Computed values

Calculations on ReCr₅ intermetallic (P1̄) with r2SCAN yield a unit-cell parameter a of 2.884 angstrom, a unit cell dimension b of 4.778 angstrom, a c of 5.764 angstrom, a D_calc of 10.31 g/cm^3, a mean distance to the closest neighbouring atom of 2.465 angstrom and an average nearest-neighbor distance around Re (CN = 14) of 2.679 angstrom.